With r2SCAN with HSE06 band edges, we obtain for a N vacancy in wurtzite-derived WZn3N4 (site 2a at 0 0.14 0.62, in equilibrium with the phases into which the crystal would decompose) (remark: further charges may be stable) a formation energy with Fermi level in mid gap of 2.20 eV.
With r2SCAN with HSE06 band edges, we obtain for an O dopant on a N site in AlN (in the growth that favours it most) (remark: further charges may be stable) a formation energy with Fermi level in mid gap of -0.06 eV.
Calculations on interstitial Mg in MgSc2S4 [Fd-3m] (in the growth that favours it most) with r2SCAN with HSE06 band edges (remark: further charges may be stable) yield a formation energy with Fermi level in mid gap of -0.19 eV.
With r2SCAN+rVV10 with HSE06 band edges, we obtain for Li in an interstitial position in ZnBr2 [I41/acd] (in the growth that favours it most) (remark: further charges may be stable) a formation energy with Fermi level in mid gap of 0.10 eV.
Calculations on a N vacancy in C17H16N2 [P-1] (site 2i at 0.17 0.87 0.19, in equilibrium with the phases into which the crystal would decompose) with r2SCAN+rVV10 with HSE06 band edges yield a formation energy with Fermi level in mid gap of 0.08 eV.
Calculations on interstitial H in CsDyS4 [P4/nbm] (in the growth that favours it most) with r2SCAN+rVV10 with HSE06 band edges yield a formation energy with Fermi level in mid gap of 1.05 eV.
Calculations on a Tl-on-Cu antisite defect in ThCuTlSe3 [Cmcm] (in the growth that favours it most) with r2SCAN+rVV10 with HSE06 band edges (remark: further charges may be stable) yield a formation energy with Fermi level in mid gap of 1.73 eV.
Calculations on a S-on-Se antisite defect in Mg5Se4S [Immm] (site 4j at 0.5 0 0.1, in the growth that favours it most) with r2SCAN with HSE06 band edges yield a formation energy with Fermi level in mid gap of 0.04 eV.
With r2SCAN with HSE06 band edges, we obtain for a native Zn interstitial in ZnSeO3 [Pnma] (in the growth that favours it most) (remark: further charges may be stable) a formation energy with Fermi level in mid gap of 4.61 eV.
With r2SCAN with HSE06 band edges, we obtain for a Te vacancy in Ga2Ag2TeS3 [C2] (in the growth that favours it most) a formation energy with Fermi level in mid gap of 1.97 eV.
Calculations on Zr on Sc's site in SrSc2F8 [C2/m] (in the growth that favours it most) with r2SCAN with HSE06 band edges (remark: further charges may be stable) yield a formation energy with Fermi level in mid gap of -2.36 eV.
With r2SCAN with HSE06 band edges, we obtain for a P dopant on a S site in ZnS [P3m1] (site 1a at 0 0 0.09, in the growth that favours it most) a formation energy with Fermi level in mid gap of 0.61 eV.